Relaxed structures from a DFT study of Re on Al's site in InAl7N8 (Cm)

They can include metastable forms and reference structures, such as a clean host or a free molecule. Learned potentials proposed many of the starting structures, and made any amorphous part.

A periodic cell (Al27In4N32Re, charge +1, atomic moments summing to 2.6 μB), relaxed in r2SCAN with forces of up to 0.28 eV/Å left:
64
Lattice="-5.0701 6.3149 5.4776 5.0701 6.3149 -5.4776 -5.1002 6.3149 -5.4806" pbc="T T T"
Al -0.013 11.002 -8.216
N -0.748 9.478 -7.438
Al -2.627 9.435 -7.296
Re -2.53 12.63 -7.346
Al -2.627 15.826 -7.296
N -0.522 12.63 -7.231
Al -0.047 6.315 -5.454
N 1.906 6.315 -5.471
N -3.173 9.48 -5.454
In 0.006 9.471 -5.488
N 2.112 9.485 -5.477
In -5.099 12.629 -5.47
N -3.174 15.781 -5.454
Al -5.123 9.482 -5.445
N -2.941 12.631 -5.36
Al -5.123 15.779 -5.445
Al 2.546 7.891 -4.581
N -0.693 7.785 -4.49
Al -2.562 7.887 -4.54
N -5.752 8.007 -4.468
N -5.746 10.944 -4.465
Al -2.526 11.007 -4.473
N -0.658 11.148 -4.451
N -5.746 14.317 -4.465
Al -2.526 14.254 -4.473
N -5.752 17.254 -4.468
N 1.827 4.685 -2.802
N 1.827 7.946 -2.802
N -3.182 4.724 -2.719
Al -0.093 4.737 -2.748
Al -5.083 7.944 -2.738
N -3.182 7.907 -2.719
Al -0.092 7.894 -2.748
Al -5.109 11.036 -2.719
N -3.196 11.021 -2.697
Al -0.018 11.067 -2.709
Al -5.109 14.224 -2.719
N -3.196 14.239 -2.697
N -0.708 6.316 -1.957
N -5.819 9.468 -1.961
N -0.727 12.63 -1.962
Al -2.508 3.164 -1.82
N -0.589 3.158 -1.813
Al -2.608 6.315 -1.817
Al -2.508 9.467 -1.82
N -0.59 9.473 -1.813
Al -7.588 12.63 -1.829
N -5.672 12.63 -1.822
Al -2.614 12.63 -1.838
N -3.135 6.316 0.041
In -5.065 9.474 -0.01
N -2.959 9.461 0
N -8.062 12.631 -0.005
Al -5.062 6.316 0.115
Al -7.632 11.059 0.937
Al -2.525 11.055 0.897
Al -2.525 4.734 0.961
N -5.728 7.798 1.027
Al -2.525 7.898 0.961
N -5.763 11.161 0.988
N -3.177 4.762 2.763
Al -5.089 7.879 2.768
N -3.177 7.869 2.763
In -5.065 6.316 5.465

A periodic cell (Al27In4N32Re, charge +3, atomic moments summing to 0.9 μB), relaxed in r2SCAN with forces of up to 0.11 eV/Å left:
64
Lattice="-5.0701 6.3149 5.4776 5.0701 6.3149 -5.4776 -5.1002 6.3149 -5.4806" pbc="T T T"
Al -0.006 10.961 -8.237
N -0.751 9.471 -7.434
Al -2.61 9.389 -7.268
Re -2.548 12.633 -7.301
N -0.644 12.63 -7.278
N -2.962 6.316 -5.481
N 1.913 6.316 -5.45
N -3.175 9.467 -5.453
In -0.002 9.475 -5.482
N 2.105 9.482 -5.469
N -2.956 12.63 -5.488
N -3.175 15.795 -5.452
Al -0.045 6.315 -5.444
Al -5.123 9.465 -5.447
Al -5.123 15.795 -5.446
Al 2.566 7.895 -4.617
N -0.665 7.787 -4.465
Al -2.548 7.877 -4.527
N -5.754 7.992 -4.472
N -5.742 10.924 -4.455
Al -2.545 10.966 -4.467
N -0.692 11.162 -4.467
N -5.742 14.336 -4.456
Al -2.545 14.296 -4.467
N -5.754 17.268 -4.471
Al -5.076 7.984 -2.761
N -3.188 4.727 -2.709
Al -0.115 4.735 -2.72
N 1.894 4.784 -2.718
N -3.188 7.903 -2.709
Al -0.116 7.896 -2.719
N 1.892 7.851 -2.719
Al -5.108 11.044 -2.707
N -3.196 11.031 -2.702
Al -0.032 11.072 -2.715
Al -5.108 14.216 -2.707
N -3.197 14.23 -2.702
N -5.821 9.473 -1.957
N -0.729 12.629 -1.963
N -0.702 6.315 -1.945
Al -2.51 3.16 -1.817
N -0.585 3.158 -1.811
Al -2.608 6.315 -1.821
Al -2.51 9.471 -1.817
N -0.585 9.474 -1.81
Al -7.68 9.558 -1.79
Al -7.585 12.631 -1.834
N -5.669 12.63 -1.814
Al -2.609 12.631 -1.831
N -3.141 6.315 0.034
In -0.087 6.314 0.037
In -5.071 9.468 -0.005
N -2.964 9.465 0.008
In -10.133 12.629 -0.027
Al -5.046 6.315 0.14
Al -2.503 11.052 0.861
Al -2.531 4.724 0.966
N -5.763 7.783 1.012
Al -2.532 7.908 0.965
Al -7.618 11.069 0.951
N -5.735 11.157 1.012
N -3.189 4.757 2.755
Al -5.103 7.872 2.764
N -3.189 7.875 2.755

A periodic cell (Al27In4N32Re, charge +4), relaxed in r2SCAN with forces of up to 0.21 eV/Å left:
64
Lattice="-5.0701 6.3149 5.4776 5.0701 6.3149 -5.4776 -5.1002 6.3149 -5.4806" pbc="T T T"
Al -0.036 11.038 -8.199
Al -2.596 9.472 -7.419
N -0.733 9.464 -7.43
Al -2.521 12.618 -7.295
N -0.59 12.628 -7.292
Al -2.619 15.798 -7.296
N 2.142 9.461 -5.46
In 0.07 9.56 -5.54
In -5.087 12.634 -5.474
N -2.983 12.627 -5.477
N -3.172 15.795 -5.455
N 1.921 6.321 -5.447
N -2.986 6.363 -5.44
N -3.134 9.424 -5.429
Al -0.037 12.649 -5.437
Al -5.115 15.775 -5.422
N -0.79 7.805 -4.462
Re -2.605 7.896 -4.516
Al 2.537 7.888 -4.508
N -5.724 7.986 -4.471
N -5.752 10.947 -4.467
N -0.657 11.149 -4.462
Al -2.509 11.155 -4.464
Al -2.549 14.209 -4.527
N -5.76 14.315 -4.465
N -5.756 17.242 -4.454
N -3.17 7.902 -2.755
N -3.193 4.705 -2.704
Al -0.014 4.762 -2.722
N 1.893 4.757 -2.708
Al -5.231 7.901 -2.7
N 1.895 7.877 -2.714
Al -5.105 11.023 -2.728
N -3.19 11.041 -2.71
Al 0.002 11.072 -2.722
Al -5.095 14.225 -2.737
N -3.191 14.227 -2.722
Al 0.019 7.894 -2.604
N -0.726 6.327 -1.967
N -5.8 9.474 -1.956
N -0.716 12.631 -1.983
Al -7.562 12.634 -1.943
Al -2.5 3.129 -1.839
N -0.576 3.164 -1.822
Al -2.578 6.208 -1.755
N -0.58 9.486 -1.807
Al -2.461 9.59 -1.754
N -5.675 12.631 -1.812
Al -2.613 12.656 -1.841
Al -0.189 3.168 0.018
N -3.16 6.312 0.032
In -5.085 9.465 0.003
N -2.977 9.475 0.015
Al -5.046 12.542 -0.035
In -0.135 12.589 -0.032
Al -2.529 7.891 0.937
Al -2.53 4.746 0.971
N -5.747 7.787 1.013
Al -7.605 10.95 1.011
Al -2.545 11.041 0.97
N -5.756 11.191 1.007
Al -5.089 7.883 2.742
N -3.166 4.756 2.776
N -3.175 7.876 2.76

A periodic cell (Al27In4N32Re, charge +2, atomic moments summing to 1.8 μB), relaxed in r2SCAN with forces of up to 0.35 eV/Å left:
64
Lattice="-5.0701 6.3149 5.4776 5.0701 6.3149 -5.4776 -5.1002 6.3149 -5.4806" pbc="T T T"
Al -0.034 11.036 -8.197
Al -2.603 9.485 -7.378
N -0.729 9.468 -7.432
Al -2.526 12.625 -7.3
N -0.603 12.624 -7.289
Al -2.631 15.793 -7.301
N -3.196 9.53 -5.478
In 0.034 9.494 -5.503
N 2.133 9.464 -5.465
In -5.087 12.638 -5.478
N -2.982 12.643 -5.475
N -3.173 15.79 -5.452
N 1.918 6.323 -5.449
Al -0.037 12.634 -5.437
Al -5.119 15.778 -5.429
N -0.704 7.771 -4.47
Re -2.656 7.927 -4.517
Al 2.557 7.889 -4.518
N -5.691 7.994 -4.47
N -5.763 10.951 -4.465
Al -2.521 11.128 -4.495
N -0.659 11.15 -4.467
Al -2.545 14.215 -4.524
N -5.76 14.317 -4.463
N -5.761 17.246 -4.456
N -3.189 4.719 -2.708
Al -0.017 4.757 -2.724
N 1.893 4.761 -2.713
Al -5.178 7.904 -2.685
Al -0.007 7.88 -2.675
N 1.898 7.877 -2.722
Al -5.103 11.028 -2.727
N -3.184 11.031 -2.714
Al -0.01 11.07 -2.725
Al -5.098 14.225 -2.731
N -3.19 14.228 -2.719
N -3.205 7.917 -2.648
N -0.72 6.316 -1.957
N -5.814 9.477 -1.958
N -0.727 12.629 -1.976
Al -7.563 12.626 -1.895
Al -2.508 3.144 -1.836
N -0.589 3.161 -1.826
Al -2.587 6.258 -1.773
Al -2.474 9.537 -1.768
N -0.577 9.479 -1.81
N -5.662 12.627 -1.821
Al -2.618 12.643 -1.833
Al -0.119 3.186 0.012
N -3.159 6.311 0.038
In -5.078 9.462 -0.005
N -2.97 9.476 0.024
N -8.051 12.589 -0.016
Al -5.088 12.584 0.004
In -0.051 12.584 -0.032
Al -2.538 4.74 0.967
N -5.741 7.781 1.012
Al -2.532 7.892 0.951
Al -7.599 10.989 0.985
Al -2.543 11.053 0.963
N -5.738 11.159 1.011
Al -5.092 7.878 2.749
N -3.174 4.756 2.771
N -3.173 7.879 2.769

A periodic cell (Al27In4N32Re), relaxed in r2SCAN with forces of up to 0.34 eV/Å left:
64
Lattice="-5.0701 6.3149 5.4776 5.0701 6.3149 -5.4776 -5.1002 6.3149 -5.4806" pbc="T T T"
Al -0.025 11.051 -8.19
N -0.719 9.482 -7.429
Al -2.6 9.513 -7.342
Al -2.525 12.643 -7.297
N -0.611 12.63 -7.282
Al -2.635 15.797 -7.3
Al -0.077 6.292 -5.452
In -0.039 9.428 -5.45
N 2.098 9.475 -5.468
N -3.247 9.661 -5.526
In -5.077 12.645 -5.467
N -2.972 12.669 -5.466
N 1.906 6.337 -5.448
Al -0.027 12.633 -5.436
Al -5.108 15.803 -5.424
N -3.162 15.782 -5.442
N -0.742 7.733 -4.459
Al 2.557 7.901 -4.523
N -5.701 8.033 -4.46
Re -2.878 7.96 -4.498
N -5.777 10.964 -4.463
Al -2.514 11.117 -4.509
N -0.648 11.163 -4.461
Al -2.531 14.224 -4.514
N -5.747 14.334 -4.459
N -5.745 17.28 -4.456
N -3.178 4.741 -2.708
Al -0.008 4.757 -2.716
N 1.902 4.781 -2.715
Al -5.125 7.912 -2.679
Al -0.044 7.876 -2.721
N 1.89 7.886 -2.721
Al -5.093 11.03 -2.733
N -3.171 11.041 -2.708
Al -0.007 11.082 -2.715
Al -5.087 14.236 -2.722
N -3.179 14.241 -2.713
N -3.23 7.948 -2.498
N -5.821 9.488 -1.954
N -0.71 6.311 -1.939
Al -7.542 12.618 -1.885
N -0.716 12.641 -1.949
Al -2.517 3.167 -1.823
N -0.604 3.165 -1.826
Al -2.585 6.305 -1.771
Al -2.457 9.521 -1.769
N -0.557 9.489 -1.8
N -5.636 12.631 -1.848
Al -2.609 12.65 -1.815
N -7.964 12.499 -0.078
Al -0.073 3.209 0.007
In -5.045 9.457 -0.018
N -2.942 9.504 0.047
In -10.098 12.622 -0.013
N -3.152 6.322 0.057
Al -2.548 4.737 0.959
N -5.724 7.785 1.018
Al -2.521 7.911 0.965
Al -7.571 11.007 0.97
N -5.705 11.125 1.023
Al -2.526 11.09 0.964
N -3.173 4.755 2.758
Al -5.086 7.886 2.764
N -3.162 7.893 2.781

A periodic cell (Al27In4N32Re, atomic moments summing to 1.7 μB), relaxed in r2SCAN with forces of up to 0.27 eV/Å left:
64
Lattice="-5.0701 6.3149 5.4776 5.0701 6.3149 -5.4776 -5.1002 6.3149 -5.4806" pbc="T T T"
Al -0.028 11.048 -8.195
Al -2.613 9.487 -7.356
N -0.724 9.48 -7.437
Al -2.532 12.626 -7.285
N -0.617 12.621 -7.274
Al -2.641 15.808 -7.293
N -3.247 9.586 -5.57
N 1.914 6.34 -5.452
In -0.034 9.439 -5.46
N 2.102 9.472 -5.478
In -5.075 12.642 -5.465
N -2.974 12.639 -5.456
Al -0.04 12.624 -5.427
Al -5.109 15.808 -5.426
N -3.168 15.789 -5.442
Al 2.554 7.901 -4.526
N -5.702 8.024 -4.454
N -5.772 10.954 -4.467
Al -2.539 11.04 -4.509
N -0.666 11.152 -4.462
Al -2.537 14.216 -4.522
N -5.75 14.336 -4.468
N -5.737 17.292 -4.463
N -0.668 7.726 -4.447
Re -2.739 7.994 -4.317
N -3.182 4.743 -2.719
Al -0.013 4.762 -2.727
N 1.898 4.778 -2.723
Al -5.182 7.912 -2.658
Al -0.012 7.883 -2.697
N 1.91 7.883 -2.712
Al -5.101 11.037 -2.731
N -3.191 11.063 -2.702
Al -0.011 11.083 -2.72
Al -5.089 14.238 -2.731
N -3.181 14.245 -2.721
N -3.262 7.939 -2.424
N -0.716 12.645 -1.952
N -0.718 6.317 -1.938
N -5.828 9.497 -1.944
Al -7.552 12.632 -1.901
N -5.64 12.64 -1.853
Al -2.517 3.167 -1.837
N -0.606 3.169 -1.836
Al -2.459 9.548 -1.788
N -0.552 9.492 -1.795
Al -2.607 12.659 -1.823
Al -2.593 6.273 -1.745
N -7.965 12.571 -0.111
Al -0.071 3.198 0.002
In -5.043 9.466 -0.009
N -2.938 9.517 0.037
In -10.08 12.638 -0.019
Al -5.127 12.6 0.011
N -3.16 6.309 0.066
Al -2.526 7.915 0.947
Al -7.586 11.046 0.941
Al -2.547 4.727 0.96
N -5.731 7.787 1.009
N -5.72 11.14 1.012
Al -2.52 11.093 0.961
N -3.177 4.752 2.748
N -3.17 7.888 2.744
Al -5.087 7.887 2.751

A periodic cell (Al27In4N32Re, charge -2, atomic moments summing to 1.6 μB), relaxed in r2SCAN with forces of up to 0.11 eV/Å left:
64
Lattice="-5.0701 6.3149 5.4776 5.0701 6.3149 -5.4776 -5.1002 6.3149 -5.4806" pbc="T T T"
Al -0.032 11.054 -8.216
N -0.767 9.481 -7.486
Al -2.654 9.498 -7.313
Al -2.514 12.635 -7.261
N -0.603 12.618 -7.275
Al -2.613 15.796 -7.273
In -0.187 9.457 -5.486
N 1.969 9.545 -5.533
N -3.262 9.711 -5.519
In -5.085 12.594 -5.481
Al -0.028 12.627 -5.435
N -2.98 12.657 -5.432
Al -5.105 15.814 -5.438
N -3.163 15.776 -5.415
Re -2.986 7.746 -4.698
Al 2.127 7.896 -4.492
N -5.798 10.932 -4.468
Al -2.556 11.093 -4.501
Al -2.543 14.215 -4.51
N -5.736 14.32 -4.487
N -5.733 17.287 -4.482
N 0.023 7.729 -4.445
N -0.685 11.183 -4.441
Al -5.188 7.92 -2.783
N -3.191 4.734 -2.722
Al -0.02 4.75 -2.708
N 1.894 4.784 -2.723
Al 0.012 7.87 -2.65
Al -5.102 11.024 -2.747
N -3.192 11.038 -2.717
Al -0.013 11.075 -2.705
Al -5.095 14.233 -2.739
N -3.187 14.233 -2.71
N -3.27 7.981 -2.566
N 1.891 7.875 -2.519
N -0.752 6.31 -1.949
N -5.808 9.503 -1.936
Al -7.55 12.61 -1.926
N -5.637 12.629 -1.879
N -0.714 12.626 -1.945
N -0.614 3.148 -1.816
Al -2.536 3.171 -1.804
Al -2.636 6.347 -1.834
Al -2.497 9.497 -1.816
N -0.584 9.487 -1.802
Al -2.599 12.62 -1.828
N -7.863 12.409 -0.142
N -3.157 6.33 0.034
In -5.024 9.439 -0.017
N -2.925 9.475 0.029
N -3.137 12.514 -0.044
Al -5.09 12.56 0.001
In -0.084 0.167 0.075
Al -0.091 3.076 0.076
Al -2.573 4.704 0.92
Al -2.513 7.898 0.941
N -5.734 7.778 1.024
Al -7.575 10.99 0.98
N -5.707 11.104 1.028
Al -2.511 11.059 0.95
N -1.052 1.766 1.093
N -3.182 4.733 2.732
N -3.172 7.882 2.739
Al -5.092 7.871 2.778

A periodic cell (Al27In4N32Re, charge -4, atomic moments summing to 1.5 μB), relaxed in r2SCAN with forces of up to 0.13 eV/Å left:
64
Lattice="-5.0701 6.3149 5.4776 5.0701 6.3149 -5.4776 -5.1002 6.3149 -5.4806" pbc="T T T"
Al 0 11.05 -8.211
N -0.715 9.485 -7.519
Al -2.61 9.507 -7.361
Al -2.48 12.617 -7.258
N -0.578 12.61 -7.282
Al 2.519 9.469 -7.235
Al -2.581 15.798 -7.247
N -3.35 10.034 -5.768
N 1.909 9.516 -5.497
In -5.012 12.516 -5.455
In -5.043 6.507 -5.433
In -0.416 9.325 -5.409
Al -5.126 9.372 -5.375
N -2.92 12.702 -5.411
Al -5.077 15.803 -5.44
N -3.134 15.793 -5.398
Re -2.955 8.205 -4.704
Al 2.123 7.859 -4.494
Al -2.502 11.061 -4.512
Al -2.505 14.241 -4.499
N -5.695 14.286 -4.5
N -5.67 17.299 -4.502
N 0.131 7.628 -4.39
N -5.832 10.909 -4.439
N -0.622 11.207 -4.441
N 1.932 4.8 -2.821
Al -5.126 7.94 -2.818
N -3.165 4.712 -2.7
Al 0.016 4.722 -2.707
Al -5.098 11.023 -2.745
N -3.191 11.064 -2.724
Al 0.022 11.072 -2.708
Al -5.077 14.227 -2.736
N -3.169 14.222 -2.707
Al 0.06 7.837 -2.616
N -3.243 7.848 -2.508
N 1.932 7.881 -2.479
N -0.675 12.629 -1.951
N -0.705 6.272 -1.915
Al -2.47 9.44 -1.94
N -5.776 9.495 -1.928
N -0.64 3.133 -1.828
Al -2.592 6.289 -1.796
N -0.546 9.472 -1.81
N -5.646 12.632 -1.841
Al -2.558 12.614 -1.846
Al -7.566 12.67 -1.8
N -3.109 12.48 -0.092
Al -5.067 6.308 0.03
In -4.963 9.441 -0.018
N -2.864 9.456 -0.026
N -7.97 12.483 -0.018
Al -5.034 12.521 0.007
N -3.129 6.296 0.054
Al -2.474 7.874 0.915
Al -2.443 11.056 0.891
Al -2.601 4.671 0.952
N -5.695 7.79 1.015
Al -7.579 11.034 0.99
N -5.704 11.091 1.024
N -1.055 1.663 1.083
N -3.154 7.889 2.696
N -3.153 4.75 2.794
Al -5.068 7.886 2.776

A periodic cell (Al27In4N32Re, charge -3, atomic moments summing to 0.8 μB), relaxed in r2SCAN with forces of up to 0.12 eV/Å left:
64
Lattice="-5.0701 6.3149 5.4776 5.0701 6.3149 -5.4776 -5.1002 6.3149 -5.4806" pbc="T T T"
Al -0.027 11.047 -8.203
N -0.742 9.482 -7.503
Al -2.627 9.538 -7.393
Al -2.511 12.627 -7.264
N -0.607 12.611 -7.279
Al -2.607 15.8 -7.251
Al 2.489 9.471 -7.247
N -3.353 9.959 -5.73
N 1.899 9.518 -5.501
In -5.066 12.539 -5.46
In -5.099 6.469 -5.427
In -0.412 9.33 -5.407
Al -0.018 12.626 -5.447
N -2.967 12.7 -5.424
Al -5.103 15.8 -5.437
N -3.162 15.807 -5.404
Re -3.023 8.235 -4.703
Al 2.106 7.86 -4.502
Al -2.51 11.111 -4.529
Al -2.539 14.246 -4.504
N -5.73 14.294 -4.489
N -5.71 17.283 -4.487
N 0.119 7.631 -4.4
N -5.854 10.916 -4.444
N -0.644 11.203 -4.444
N 1.891 4.806 -2.809
Al -5.175 7.922 -2.801
N -3.196 4.72 -2.704
Al -0.029 4.736 -2.714
Al -5.123 11.017 -2.747
N -3.204 11.026 -2.746
Al -0.005 11.069 -2.705
Al -5.104 14.223 -2.73
N -3.198 14.214 -2.711
Al 0.038 7.841 -2.625
N -3.266 7.865 -2.566
N 1.915 7.886 -2.492
N -0.699 12.628 -1.952
N -0.74 6.286 -1.923
Al -2.493 9.437 -1.888
N -5.801 9.489 -1.934
Al -2.581 12.603 -1.858
N -0.666 3.139 -1.831
Al -2.625 6.301 -1.806
N -0.578 9.47 -1.808
Al -7.589 12.649 -1.803
N -5.671 12.625 -1.837
N -3.123 12.47 -0.099
In -5.014 9.446 -0.012
N -2.911 9.445 -0.01
N -8.024 12.544 0
Al -5.043 12.521 0.003
Al -0.104 3.075 0.082
N -3.156 6.309 0.051
Al -2.627 4.679 0.947
Al -2.508 7.873 0.936
Al -2.48 11.048 0.897
N -5.728 7.786 1.015
Al -7.616 11.057 0.985
N -5.743 11.107 1.016
N -1.055 1.663 1.071
N -3.177 7.894 2.736
N -3.178 4.753 2.796
Al -5.1 7.886 2.774

A periodic cell (Al27In4N32Re, charge -3, atomic moments summing to 2.4 μB), relaxed in r2SCAN with forces of up to 0.11 eV/Å left:
64
Lattice="-5.0701 6.3149 5.4776 5.0701 6.3149 -5.4776 -5.1002 6.3149 -5.4806" pbc="T T T"
Al 0 11.05 -8.216
N -0.71 9.489 -7.521
Al -2.61 9.467 -7.325
Al -2.488 12.613 -7.256
N -0.587 12.6 -7.27
Al -2.586 15.803 -7.248
N -3.366 9.957 -5.661
In -0.3 9.359 -5.452
N 1.969 9.513 -5.499
In -5.04 12.548 -5.462
In -5.056 6.472 -5.442
N -2.941 12.692 -5.419
Al -5.083 15.802 -5.437
N -3.14 15.788 -5.402
Re -2.892 8.155 -4.86
Al 2.166 7.863 -4.486
Al -2.518 11.103 -4.494
Al -2.515 14.235 -4.504
N -5.707 14.295 -4.493
N -5.679 17.296 -4.495
N 0.131 7.658 -4.406
N -6.063 8.003 -4.388
N -5.823 10.922 -4.441
N -0.639 11.183 -4.443
N 1.929 4.778 -2.774
N -3.166 4.72 -2.706
Al 0.012 4.737 -2.714
Al -5.154 7.916 -2.745
Al -5.101 11.028 -2.736
N -3.186 11.043 -2.718
Al 0.017 11.065 -2.705
Al -5.077 14.225 -2.736
N -3.168 14.217 -2.706
Al 0.063 7.848 -2.63
N -3.273 7.886 -2.538
N 1.951 7.878 -2.502
N -0.677 12.627 -1.953
N -0.713 6.289 -1.929
Al -2.484 9.436 -1.891
N -5.782 9.5 -1.922
N -0.635 3.143 -1.834
Al -2.55 3.161 -1.782
Al -2.607 6.319 -1.819
N -0.557 9.468 -1.809
N -5.637 12.63 -1.841
Al -2.559 12.609 -1.836
Al -7.561 12.667 -1.812
N -3.083 12.491 -0.065
Al -5.069 6.303 0.039
N -3.135 6.299 0.044
In -4.977 9.442 -0.007
N -2.878 9.46 -0.006
N -7.977 12.463 -0.027
Al -5.022 12.536 0.007
Al -0.118 3.09 0.06
Al -2.485 7.876 0.919
Al -2.452 11.046 0.923
Al -2.594 4.69 0.952
N -5.709 7.78 1.014
Al -7.574 11.024 0.989
N -5.699 11.105 1.021
N -3.163 7.88 2.69
N -3.158 4.749 2.784
Al -5.07 7.879 2.767

A periodic cell (Al27In4N32Re, charge -1, atomic moments summing to 2.5 μB), relaxed in r2SCAN with forces of up to 0.29 eV/Å left:
64
Lattice="-5.0701 6.3149 5.4776 5.0701 6.3149 -5.4776 -5.1002 6.3149 -5.4806" pbc="T T T"
Al -0.032 11.049 -8.194
Al -2.631 9.499 -7.361
N -0.736 9.48 -7.437
Al -2.534 12.625 -7.279
N -0.626 12.618 -7.271
Al -2.645 15.812 -7.285
N -3.292 9.646 -5.615
N 1.915 6.337 -5.456
In -4.96 6.356 -5.465
In -0.051 9.435 -5.454
N 2.091 9.47 -5.481
In -5.072 12.633 -5.46
N -2.97 12.636 -5.445
Al -0.033 12.62 -5.431
Al -5.106 15.814 -5.425
N -3.166 15.778 -5.431
Al 2.536 7.9 -4.52
N -5.784 10.955 -4.462
Al -2.547 11.009 -4.504
N -0.666 11.159 -4.458
Al -2.536 14.212 -4.521
N -5.747 14.337 -4.467
N -5.728 17.304 -4.467
N -0.602 7.707 -4.447
N -5.74 8.038 -4.446
Re -2.683 8.031 -4.297
N -3.192 4.725 -2.713
Al -0.012 4.764 -2.729
N 1.899 4.79 -2.743
Al -5.172 7.917 -2.658
Al -0.01 7.876 -2.697
N 1.911 7.883 -2.697
Al -5.104 11.04 -2.731
N -3.199 11.08 -2.693
Al -0.012 11.083 -2.714
Al -5.091 14.239 -2.728
N -3.181 14.241 -2.718
N -3.302 7.94 -2.355
N -0.712 6.314 -1.93
N -5.836 9.505 -1.939
Al -7.555 12.623 -1.906
N -5.641 12.641 -1.86
N -0.705 12.646 -1.932
Al -2.524 3.167 -1.835
N -0.615 3.166 -1.842
Al -2.602 6.299 -1.797
Al -2.469 9.531 -1.82
N -0.546 9.49 -1.793
Al -2.599 12.658 -1.814
N -7.943 12.504 -0.142
Al -0.078 3.202 0
In -5.028 9.457 -0.014
N -2.925 9.519 0.035
Al -5.127 12.59 0.009
N -3.156 6.303 0.058
Al -2.556 4.727 0.949
Al -2.523 7.91 0.935
Al -7.583 11.059 0.949
Al -2.509 11.098 0.948
N -5.728 7.781 1.009
N -5.711 11.125 1.012
N -3.182 4.744 2.734
N -3.172 7.889 2.737
Al -5.088 7.884 2.753

A periodic cell (Al27In4N32Re, charge -1, atomic moments summing to 4.1 μB), relaxed in r2SCAN with forces of up to 0.26 eV/Å left:
64
Lattice="-5.0701 6.3149 5.4776 5.0701 6.3149 -5.4776 -5.1002 6.3149 -5.4806" pbc="T T T"
Al -0.03 11.051 -8.198
N -0.739 9.485 -7.451
Al -2.631 9.503 -7.334
Al -2.523 12.636 -7.284
N -0.616 12.624 -7.28
Al -2.633 15.804 -7.285
N -3.263 9.683 -5.58
N 1.937 6.31 -5.467
In -5.048 6.377 -5.461
In -0.033 9.487 -5.487
N 2.089 9.485 -5.484
In -5.077 12.634 -5.468
N -2.973 12.659 -5.452
Al -0.03 12.635 -5.435
Al -5.109 15.808 -5.427
N -3.167 15.771 -5.432
N -0.46 7.756 -4.466
Al 2.476 7.904 -4.517
N -5.774 10.96 -4.456
Al -2.552 11.062 -4.517
N -0.674 11.175 -4.456
Al -2.538 14.218 -4.516
N -5.749 14.332 -4.464
N -5.729 17.292 -4.467
Re -2.63 7.884 -4.415
N -5.831 8.042 -4.447
N -3.189 4.722 -2.705
Al -0.013 4.768 -2.723
N 1.898 4.791 -2.735
Al -5.15 7.929 -2.698
Al 0.005 7.882 -2.692
N 1.911 7.885 -2.677
Al -5.103 11.04 -2.725
N -3.19 11.056 -2.702
Al -0.013 11.077 -2.716
Al -5.097 14.236 -2.723
N -3.184 14.236 -2.712
N -3.296 7.945 -2.387
N -0.715 6.322 -1.937
N -5.826 9.506 -1.939
Al -7.572 12.617 -1.894
N -0.706 12.643 -1.947
Al -2.511 3.164 -1.824
N -0.6 3.166 -1.83
Al -2.606 6.313 -1.797
Al -2.487 9.51 -1.792
N -0.566 9.487 -1.796
N -5.653 12.638 -1.838
Al -2.594 12.645 -1.824
N -8.033 12.44 -0.139
Al -0.052 3.181 0.034
In -5.039 9.47 -0.009
Al -5.079 12.601 0.014
N -3.154 6.308 0.061
N -2.936 9.51 0.051
Al -2.545 4.728 0.95
N -5.729 7.792 1.013
Al -2.526 7.906 0.95
Al -7.596 11.032 0.963
N -5.72 11.148 1.012
Al -2.507 11.086 0.961
N -3.182 4.737 2.735
Al -5.086 7.886 2.757
N -3.172 7.889 2.755

A periodic cell (Al27In4N32Re, charge +1, atomic moments summing to 1 μB), relaxed in r2SCAN with forces of up to 0.25 eV/Å left:
64
Lattice="-5.0701 6.3149 5.4776 5.0701 6.3149 -5.4776 -5.1002 6.3149 -5.4806" pbc="T T T"
Al -0.03 11.044 -8.191
Al -2.602 9.5 -7.365
N -0.723 9.477 -7.424
Al -2.528 12.637 -7.294
N -0.609 12.628 -7.281
Al -2.635 15.805 -7.294
In 0 9.455 -5.464
N 2.121 9.475 -5.464
N -3.241 9.595 -5.51
In -5.083 12.647 -5.471
N -2.978 12.66 -5.467
N 1.912 6.33 -5.448
Al -0.032 12.634 -5.434
Al -5.112 15.795 -5.425
N -3.167 15.798 -5.443
N -0.7 7.738 -4.469
Al 2.555 7.893 -4.524
N -5.695 8.009 -4.465
Re -2.737 8.02 -4.454
N -5.77 10.963 -4.461
Al -2.519 11.124 -4.5
N -0.655 11.158 -4.464
Al -2.539 14.227 -4.516
N -5.752 14.331 -4.458
N -5.749 17.27 -4.456
N -3.184 4.736 -2.707
Al -0.011 4.761 -2.719
N 1.9 4.774 -2.714
Al -5.18 7.911 -2.675
Al -0.016 7.883 -2.704
N 1.904 7.887 -2.718
Al -5.098 11.035 -2.729
N -3.178 11.039 -2.71
Al -0.01 11.082 -2.718
Al -5.09 14.233 -2.723
N -3.183 14.24 -2.714
N -3.233 7.928 -2.566
N -5.819 9.489 -1.952
N -0.72 12.64 -1.957
N -0.716 6.32 -1.947
Al -7.547 12.632 -1.871
Al -2.514 3.161 -1.831
N -0.599 3.167 -1.828
Al -2.586 6.275 -1.765
Al -2.461 9.539 -1.768
N -0.564 9.485 -1.805
N -5.642 12.631 -1.837
Al -2.611 12.652 -1.819
Al -0.119 3.202 0.008
In -5.058 9.461 -0.008
N -2.952 9.493 0.034
In -10.125 12.605 -0.025
N -7.981 12.58 -0.033
Al -5.119 12.591 0.015
N -3.155 6.321 0.051
Al -2.544 4.745 0.971
N -5.733 7.783 1.015
Al -2.525 7.907 0.962
Al -7.578 11.021 0.974
N -5.714 11.138 1.02
Al -2.529 11.079 0.962
N -3.174 4.765 2.772
Al -5.089 7.885 2.756
N -3.167 7.889 2.775
